Simulation summary

| Compound | Space group | System | Method | Result |
|---|---|---|---|---|
| monoclinic ZrSc2BaO6 | No. 12 | - | DFT (r2SCAN) | B0 91 GPa |
| BiAs | Fm-3m | - | r²SCAN+rVV10 | crystallographic density Dx 8.90 g/cm³; cohesion energy 2.80 eV atom⁻¹; total DOS at the Fermi energy 0.038 per eV per atom |
| D019 Fe3Ge | No. 194 | - | DFT (r2SCAN) | crystallographic density Dx 8.14 g/cm³; cohesion energy 4.51 eV atom⁻¹; total DOS at the Fermi energy 0.536 per eV per atom |
| trigonal WNF | No. 143 | no spin | DFT (r2SCAN) | formation enthalpy -1.40 eV atom⁻¹ |